DFT results

crystal & symmetry & theory & lowest optical phonon at the zone centre (negative if imaginary) [cm⁻¹] \\
\hline
La2LuAlO6 & Cm & PBE & -128.4 \\